DFT results

compound & symmetry & functional & formation enthalpy [eV atom⁻¹] \\
\hline
MoPtS2Se2 & P-6m2 & HSE06+D3(BJ) & -0.27 \\